Calculated properties

Ga4Nb5 (P63/mcm), (11-20) facet / LDA / surface energy: 2.5 J m-2